Task: estimate the r²SCAN-D4//ωB97X-D3(BJ) result for gaseous MnCp(CO)2(NH3)⁺ (doublet, cation of: amminedicarbonyl(cyclopentadienyl)manganese).
Answer: relative electronic energy of the sextet state with respect to the doublet 1.53 eV